low-density non-crystalline InGaZnO4 (mass density 5.24 g/cm³), O atom (bonded to 3 In and 1 Zn; 2.97 Å from the defect) at an O vacancy holding one H (charge -1; as H on metal; the missing O was bonded to 1 In, 1 Ga and 1 Zn; nearest metals In at 1.5 Å, Ga at 1.7 Å, Zn at 1.9 Å, Zn at 3.4 Å and Zn at 3.4 Å) by r2SCAN (remark: not checked against measurements; a learned potential made the glass; metals trap two of the electrons, and in HSE06 such forms are almost never as stable as charge +1; without the cell's charged background, about 0.2 eV higher per unit of positive charge; with the core hole its sign may differ) => initial-state O 1s binding-energy shift (relative to its element's mean in the defect-free film) 0.14 eV, initial-state O 1s binding-energy shift (relative to the same atom without the defect) -0.10 eV
hydroxylated m-HfO2(-111) surface (OH coverage: 2.3 nm⁻² terminal, 2.3 nm⁻² bridging), band of the Hf-O stretch of OH bonded to Hf (mixed with the torsion of OH bonded to Hf; one mode per cell) at the reacting site after the step (O)2HfCl2* + H2O → (O)2HfCl(OH)* + HCl (earlier: HfCl4 binds at O-H and loses Cl as HCl, then the grafted group loses Cl as HCl to another O-H), 1.3 nm² surface cell by r2SCAN+rVV10 (remark: not checked against measurements; the product may have lower forms) => infrared intensity (per cell, field normal to the surface) 4.2 km/mol
Rh adatom on Ru(10-10) by transition-state theory on r2SCAN+rVV10 with PBEsol's prefactor (remark: this method missed its lab check on barriers; the slab's magnetism may be an artefact) => rate per path of hopping in the easiest direction (25 °C) 15000 s⁻¹, rate per path of hopping in the easiest direction (100 °C) 820000 s⁻¹, rate per path of hopping in the easiest direction (250 °C) 7.9e+07 s⁻¹, rate per path of hopping in the easiest direction (400 °C) 9.9e+08 s⁻¹
non-crystalline SiO2 carrying 4.1 Si-CH3 terminations per nm² of surface, surface Si atom (bonded to 4 O; 2.1 Å below the surface's top heavy atom; one of 2 alike) by r2SCAN+rVV10 (remark: one small patch, and a learned potential made the glass) => shortest bond length Si-O 1.60 Å, longest bond length Si-O 1.65 Å
bare (100)-oriented silicon surface with asymmetric dimers in a primitive (2×2) pattern, surface Si atom (bonded to 3 Si, and to Zn of the adsorbate; 0.2 Å below the adsorbate-free surface's top heavy atom) beside reacted ZnMe2 (split into CH3Zn (on Si) and CH3 (on Si)), surface concentration Γ = 0.85 nm⁻² by r2SCAN+rVV10 (remark: other products may be lower) => shortest bond length Si-Si 2.36 Å, longest bond length Si-Si 2.41 Å, bond length Si-Zn (to the adsorbate) 2.33 Å